| compound | case | functional | remark | result |
|---|---|---|---|---|
| Hf-site Zn near the a-HfO2/a-InGaZn4O7 interface | 1.0 Å into the amorphous HfO2 from interface 1, at a site bonded to 5 O | r²SCAN | one site in one model; a metastable level in HSE06; the glass itself may hold the carrier; involves a charge at which the stack's own anions bond to each other; the same calculation in HSE06 missed its lab check | E(+2/+1) − EV, with EV of amorphous InGaZn4O7 0.33 eV; E(+1/0) − EV, with EV of amorphous InGaZn4O7 0.43 eV; E(0/-1) − EV, with EV of amorphous InGaZn4O7 0.73 eV |
| N_O with added H near the a-Al2O3/a-InGaZn4O7 interface | 0.3 Å into the amorphous Al2O3 from interface 1 | HSE06 | one site in one model; one charge is only metastable; this method missed its lab check | E(0/-1) − EV, with EV of amorphous InGaZn4O7 5.82 eV; E(0/-2) − EV, with EV of amorphous InGaZn4O7 3.95 eV |